{"formula": "reaction of the silicon oxynitride model cluster Si(NH2)2(OH)-OSiH3 with H3PO4 and H3O⁺ in water to break the Si–O bond", "case": "microsolvated by 3 additional H2O, c(preassociated etchant) = 1 mol/L, associative path", "xc": "ωB97M-V/SMD//B3LYP-D4", "remark": "this method missed its lab check", "electronic energy of the sixth intermediate relative to the separated reactants (adduct) [kJ/mol]": -164.2, "electronic energy of the seventh transition state relative to the separated reactants (H transfer) [kJ/mol]": -146.3, "electronic energy of the seventh intermediate relative to the separated reactants (adduct) [kJ/mol]": -159.5, "electronic energy of the eighth transition state relative to the separated reactants (Si-O breaks) [kJ/mol]": -136.7, "electronic energy of the product complex relative to the isolated reactants [kJ/mol]": -165.1}